DFT (r2SCAN) run on monoclinic MgGa4O2 in C2/m, no spin finished: volume = 15.6 Å³ per atom
DFT (r2SCAN) run on tetragonal MnNi6Be3Si2 in P4/nmm finished: volume = 10.0 Å³ per atom